Computed values

r2SCAN gives an O atom (neighbours Ga at 1.87 Å (which has 4 O), In at 2.13 Å (4 O), In at 2.15 Å (4 O); 3.08 Å from the defect) at an O vacancy (charge +1; the missing O was bonded to 1 In, 1 Ga and 1 Zn; nearest metals Zn at 1.9 Å, In at 2.1 Å, Ga at 2.1 Å, Ga at 3.1 Å and Zn at 3.7 Å) in amorphous InGaZnO4 of low density (4.75 g/cm³) (remark: not checked against measurements; a learned potential made the glass; this form is never the stable one in HSE06) an isotropic hyperfine interaction constant of the ¹⁷O nucleus of -104 MHz, a principal ¹⁷O hyperfine coupling constant of smallest magnitude of -90.0 MHz, a ¹⁷O hyperfine tensor eigenvalue of second-largest magnitude of -90.0 MHz and a principal ¹⁷O hyperfine coupling constant of largest magnitude of -131 MHz.